Computed values

formula, method, number of 6s electrons per bismuth atom in filled states, centre of gravity of the occupied Bi 6s states with respect to the Fermi energy [eV], number of 6p electrons per bismuth atom in filled states, centre of gravity of the occupied Bi 6p states with respect to the Fermi energy [eV], number of 3p electrons per aluminum atom in filled states, centre of gravity of the occupied Al 3p states with respect to the Fermi energy [eV]
sillenite-type Bi₁₂AlO₂₀, r2SCAN, 1.7, -8.06, 1.4, -3.33, 0.7, -3.13